Compound & Space group & Theory & Remark & Result \\
\hline
Sc11Ni4Cu9 & Cmmm & r²SCAN & - & nearest neighbours (Sc–Ni) 2.57 Å; nearest neighbours (Ni–Cu) 2.59 Å; nearest neighbours (Cu–Cu) 2.72 Å; nearest neighbours (Sc–Cu) 2.76 Å \\
BaSn2Bi2 & R-3m & r2SCAN+rVV10 & - & interband ε2 (3 eV) 22; interband ε2 (5 eV) 2.3 \\
tetragonal Y-Ni-Pt-Cu compound Y₂Ni₂Pt₅Cu & No. 127 & r²SCAN & - & sizes of spin moments (with spin-orbit coupling, Ni) 0.46 μB; net spin moment (with spin-orbit coupling) 1.27 μB per formula unit \\
tetragonal Ra₂TeSe₂ & No. 139 & r2SCAN+rVV10 & - & field gradient Vzz (Ra) 18.3 ×10²¹ V/m²; field gradient's asymmetry (Ra) 0.00; field gradient Vzz (Te) 97.7 ×10²¹ V/m²; field gradient's asymmetry (Te) 0.00; field gradient Vzz (Se) 24.4 ×10²¹ V/m²; field gradient's asymmetry (Se) 0.00 \\
Sr6GaN5 & P63/mcm & r²SCAN & - & mean Bader charge (Sr) 1.41 e; mean Bader charge (Ga) 1.14 e; mean Bader charge (N) -1.92 e \\
orthorhombic Na₂Pd(NO₂)₄ & No. 33 & r²SCAN & - & bulk over shear modulus 2.16; longitudinal sound speed 3.86 km/s; transverse sound speed 2.06 km/s; mean sound speed 2.30 km/s; Debye temperature 291 K; minimum lattice thermal conductivity 0.80 W/(m K) \\
hexagonal zirconium ruthenium selenide Zr₆RuSe₂ & No. 189 & r²SCAN & - & states at the Fermi level 0.69 per eV per atom \\
tetragonal strontium platinum aluminum germanide SrPt₂AlGe & No. 129 & r²SCAN & metallic, and in good metals electrons carry most of the heat & bulk over shear modulus 4.07; longitudinal sound speed 3.78 km/s; transverse sound speed 1.63 km/s; mean sound speed 1.84 km/s; Debye temperature 203 K; minimum lattice thermal conductivity 0.54 W/(m K) \\